First-principles data

| Crystal | Symmetry | Functional | Result |
|---|---|---|---|
| La3Ge7 | Cmmm | r2SCAN | net magnetic moment μ 0.0 Bohr magnetons per atom |
| O'3-NaMnO2 | - | r2SCAN | net magnetic moment μ 0.0 Bohr magnetons per atom |
| Ruddlesden-Popper Ba2SnO4 | I4/mmm | perturbation theory (r²SCAN) | ε_inf specified in the AMSET settings 4.0 |
| TmZnSn2 | P4/nmm | r2SCAN | rigidity modulus 35 GPa; elastic modulus 89 GPa |